[GGA-PBEsol] tetragonal Cu2CdSiSe4 (#82): lattice constant a = 5.607 Å, lattice constant c = 11.24 Å
[GGA-PBEsol] tetragonal PbSi2Ge3 (#119): lattice constant a = 4.074 Å, lattice constant c = 17.59 Å, density = 5.474 g/cm³, mean distance to the nearest neighbour = 2.473 Å, mean distance from Pb to its 4 nearest neighbours = 2.659 Å